First-principles data

| compound | symmetry | system | theory | remark | result |
|---|---|---|---|---|---|
| Si8CGe7 | Pm | - | GFN1-xTB (tight binding) | - | density of states N(E) averaged over approximately EF ± 0.4 eV 0.143 states/eV per atom |
| Hg3Te2Se | Pm, monoclinic | - | r2SCAN | - | HgSe–HgTe mixing energy (R3m endmembers as reference) 8.376 meV per atom |
| In6Al5GeP10Sb2 | Cm | close pair | r2SCAN | doubtful: the reference from which the result counts may be unsound | E(pair) − E(isolated defects) 0.115 eV |
| ordered CsCaAs0.25P0.25Sb0.5 | I4mm, tetragonal | - | r2SCAN | - | modulus of rigidity (Hill average) 10.40 GPa; Hill Young's modulus EH 26.55 GPa; Cs2Ca2AsSb–Cs2Ca2PSb mixing energy (P4mm endmembers as reference) -0.184 meV per atom; ν_VRH 0.276; polycrystalline longitudinal elastic wave velocity vl 3.052 km/s; isotropic aggregate VS 1.698 km/s |
| MoZnInF6 | P312, trigonal | - | MACE-MPA-0 (machine-learned potential) | without LO-TO splitting | ω_max(Γ) 471 cm-1 |
| (100) Ga4NPAs2 surface | I-42m, tetragonal | 10.6 Å film | PBEsol | - | γ_surf 1.16 J/m² |
| NbCrGaC | P63mc, hexagonal | - | SevenNet-l3i5 (machine-learned potential) | - | compression modulus 168 GPa |
| Pd6AlCd | P4/mmm, tetragonal | - | mBEEF | - | density of states N(E) averaged over approximately EF ± 0.4 eV 0.733 states/eV per atom |
| Sc6Ag5Bi | C2/m, monoclinic | Lu atom occupying a Sc lattice site (Lu_Sc) (next to 6 Ag, 2 Bi and 6 Sc), 1 in 12 | PET-OMat-S (machine-learned potential) | - | substitutional energy -0.01 eV |
| Ca2AgSi3 | Fmmm, orthorhombic | Pd atom occupying an Ag lattice site (Pd_Ag), 1 in 4 | rMS-RPBEl | doubtful: it includes the strain energy of another functional's geometry | substitutional energy -1.22 eV |
| LaPtGa3 | I4mm | (100) surface, 6.5 Å film | r2SCAN | - | density of states N(E) averaged over approximately EF ± 0.2 eV 0.627 states/eV per atom |
| ScTiRu6B | F-43m, cubic | - | LAK | - | density of states N(E) averaged over approximately EF ± 0.4 eV 1.099 states/eV per atom |